Computed values

underdense amorphous InGaZnO₄ of density 5.24 g/cm³, Ga atom (with a share of the trapped electrons; neighbours O at 1.86, 1.88 and 1.90 Å; nearest metal In at 2.64 Å; 2.19 Å from the defect) at an O vacancy holding one H (charge -1; as H on metal; the missing O was bonded to 2 Ga and 1 Zn; nearest metals Ga at 2.0 Å, Ga at 2.2 Å, In at 2.6 Å, Zn at 2.6 Å and Ga at 3.3 Å) / LAK ΔSCF on r2SCAN geometries (remark: not checked against measurements; a learned potential made the glass; it may ionize in a larger cell; metals trap two of the electrons, and in HSE06 such forms are almost never as stable as charge +1; without the cell's charged background, about 0.2 eV higher per unit of positive charge) / core-level Ga 2p binding-energy shift (relative to its element's mean in the defect-free film): -0.52 eV
amorphous Ga2O3, Ga atom (neighbours O at 1.83, 1.84 and 1.85 Å; H at 1.61 Å; nearest metal Ga at 2.91 Å; 1.61 Å from the defect) at an O vacancy holding one H (charge +1; as H on metal; the missing O was bonded to 3 Ga; nearest metals Ga at 1.7 Å, Ga at 1.9 Å, Ga at 2.1 Å, Ga at 3.3 Å and Ga at 3.4 Å) / HSE06 ΔSCF on r2SCAN geometries (remark: not checked against measurements; a learned potential made the glass; without the cell's charged background, about 0.2 eV higher per unit of positive charge) / core-level Ga 2p binding-energy shift (relative to its element's mean in the defect-free film): 0.09 eV